EuSbO₄(210) surface (space group No. 14) / r²SCAN+rVV10 / surface energy: 1.43 J m⁻²
ScAgGe(112̄1) surface (space group No. 189) / DFT (r2SCAN) / surface energy: 1.25 J m⁻²
GdMnAl₄(112) surface (space group No. 63) / DFT (r2SCAN) / surface energy: 1.19 J m⁻²
Ru₅Rh₇(041) surface (space group No. 65) / RPBE / surface energy: 2.23 J m⁻²
HgZn3Se4 (space group I-42m), (103) surface / r²SCAN+rVV10 / surface energy: 0.62 J m⁻²
Tc₃Fe₁₃(001) surface (space group No. 38) / DFT (r2SCAN) / surface energy: 2.67 J m⁻²
Cu₁₆Zn₈Ge₇SiS₃₂(110) surface (space group No. 111) / DFT (r2SCAN) (remark: may be polar) / surface energy: 0.58 J m⁻²
Lu₂IrAg(110) surface (space group No. 225) / r²SCAN+rVV10 / surface energy: 1.53 J m⁻²
LaNiAs(101̄2) surface (space group No. 194), non-spin-polarized / DFT (r2SCAN) / surface energy: 1.19 J m⁻²
Zr₅Sb₃(101̄0) surface (space group No. 193) / DFT (r2SCAN) / surface energy: 1.21 J m⁻²
LuScRu₂(100) surface (space group No. 225) / DFT (PBEsol) / surface energy: 2.11 J m⁻²
Hf₇Cu₁₀(101) surface (space group No. 64) / DFT (r2SCAN) / surface energy: 2.11 J m⁻²
Ti3ON (space group Imm2), (105) surface / DFT (r2SCAN) / surface energy: 1.82 J m⁻²
Bi17W3O34 (space group P1), (100) surface / DFT (r2SCAN) / surface energy: 0.40 J m⁻²
Hf₅Al₂C₃(101̄1) surface (space group No. 166) / DFT (r2SCAN) / surface energy: 2.26 J m⁻²
Sr₃CuGe₂(102) surface (space group No. 62) / r²SCAN+rVV10 / surface energy: 0.75 J m⁻²